We ran DFT-PBE on WO<sub>3</sub> (P4/nmm) and found that its bulk modulus is 153 GPa. Experimentally, WO3 (P21/c) has a bulk modulus of 27 GPa.

We ran DFT-r2SCAN on LaSnAlTiO6 (F-43m) and found that its energy of formation is -3.03 eV per atom.

When Ge<sub>2</sub>As<sub>2</sub>STe<sub>4</sub> (Cm) is calculated with DFT-PBE, the density is 5.336 g/cm³, the mean distance to the nearest neighbour is 2.598 Å, the lattice constant a is 13.35 Å, the lattice constant b is 5.804 Å, the lattice constant c is 9.459 Å and the β of the conventional cell is 134.7 °.

When LaCuS<sub>2</sub> (P2<sub>1</sub>/c) (4 GPa) is calculated with B3LYP, the computed band gap is 2.64 eV.

When Sn2Ge2SeTe3 (Cm) (+0.75% uniaxial strain along [001]) is calculated with DFT-r2SCAN, the lattice constant a is 14.38 Å, the lattice constant b is 4.273 Å, the lattice constant c is 7.895 Å, the density is 5.930 g/cm³, the mean distance to the nearest neighbour is 2.825 Å and the shortest distance from Ge to its first shell of neighbours is 2.813 Å.

We ran DFT-PBE on Mn2STe (P3m1) (at 1.5 GPa) and found that its lattice constant a is 4.141 Å, its lattice constant c is 6.942 Å, its density is 4.341 g/cm³, its mean distance to the nearest neighbour is 2.476 Å and its mean distance from the Mn site to its 4 nearest neighbours is 2.571 Å.

We ran MACE-MPA-0 (machine-learned potential) on AlGaN<sub>2</sub> (P3m1) (remark: without LO-TO splitting) and found that its top optical phonon is 698 cm⁻¹.

We ran DFT-PBEsol on Sr<sub>2</sub>FeI<sub>6</sub> (Fm-3m) and found that its computed smallest direct gap is 0.493 eV.

When cubic Cs3AlF6 (Fm-3m) (-0.5% uniaxial strain along [110]) is calculated with DFT-r2SCAN, the computed band gap is 7.40 eV.

We ran MACE-MPA-0 (machine-learned potential) on InAl<sub>3</sub>O<sub>6</sub> (R3) ((10-10) in-plane biaxial strain of -0.75%) and found that its volume is 9.6 Å³ per atom.

When Mg<sub>3</sub>CdZn<sub>4</sub>O<sub>8</sub> (Pm) ((001) in-plane biaxial strain of +3%) is calculated with DFT-PBE, the lattice constant a is 5.946 Å, the lattice constant b is 3.434 Å, the lattice constant c is 10.29 Å, the density is 4.540 g/cm³, the mean distance to the nearest neighbour is 2.020 Å and the shortest distance from Mg to its first shell of neighbours is 1.950 Å.

We ran DFT-r2SCAN on Ti<sub>3</sub>Nb<sub>2</sub>N<sub>5</sub> (Immm) ((001) in-plane biaxial strain of -1%) and found that its lattice constant a is 2.992 Å, its lattice constant b is 4.271 Å, its lattice constant c is 15.51 Å, its density is 6.692 g/cm³, its mean distance to the nearest neighbour is 2.116 Å and its shortest distance from N to its first shell of neighbours is 2.092 Å.